Calculated properties

r2SCAN+D3(BJ) run on monoclinic ordered Sb2Te0.5Se2.5 (space group Cm) (remark: without LO-TO splitting) finished: highest zone-center phonon = 205 cm⁻¹
DFT-PBEsol run on BaPbBO3Br (space group P3), -1.2% biaxial strain in the (0001) plane (remark: without LO-TO splitting) finished: highest zone-center phonon = 1217 cm⁻¹
DFT-PBEsol run on LiNbO3-type LiTaO3, +1.6% biaxial strain in the (10-10) plane (remark: without LO-TO splitting) finished: highest zone-center phonon = 892 cm⁻¹
BEEF-vdW run on In2Al2N3P (space group Cm), +1.5% uniaxial strain along [001] (remark: without LO-TO splitting) finished: highest zone-center phonon = 654 cm⁻¹